Q: What does transition-state theory on r2SCAN+rVV10 give for the reaction Mo(CO)6 → Mo(CO)5* + CO* at a full inhibitor layer of trimethoxy(phenyl)silane (bound by SiPh(OMe)3 → SiC9H13O3* + ½ H2; 1.3 per nm²) on Mo(110) (clean surface) (1.54 nm² surface unit cell, gas-phase pressure of 10 Pa) (remark: not checked against measurements; from a constrained structure, not a true saddle; with estimated vibrations)?
A: The log10 of the reverse rate constant in s⁻¹ (250 °C) is 8.7 and the log10 of the reaction probability per collision (250 °C) is 0.0.